DFT results

α-cristobalite SiO2(101) with an F coverage of 4.9 nm⁻², ligand transfer F* + GaCl3 → Cl* + GaFCl2, which hands Cl to a top Si atom (originally bonded to 3 O and 1 F), lateral cell area of 1.63 nm² by r2SCAN+rVV10 (remark: this method missed its lab check on barriers; a higher saddle may lie on the way) → intrinsic barrier from the adsorbed state 1.23 eV, apparent activation barrier relative to the separated reactants 0.71 eV, Ea,rev (from the adsorbed products) 0.49 eV, effective barrier including desorption, defined as the largest rise from any state to a later state 1.41 eV
Si(110), with one F on each top Si atom, etch step Cl2(g) → Cl (on a further Si and its neighbour Si) + Cl (on the site's own Si), with the surface's Si-Si parted (the first reaction of Cl2 near the Si-Si chain bond of (*Si)(*SiF)2SiF), 1.25 nm² cell by rev-vdW-DF2//r2SCAN+rVV10 (remark: r2SCAN+rVV10 missed its lab check on barriers; a higher saddle may lie on the way; another bond may react more easily) → ΔE‡ relative to the adsorbed reactants 0.70 eV, transition state energy ETS referenced to the free reactants 0.47 eV, backward activation energy Ea,b 1.40 eV, ΔE‡_overall (maximum of Ej − Ei with state j after state i) 0.70 eV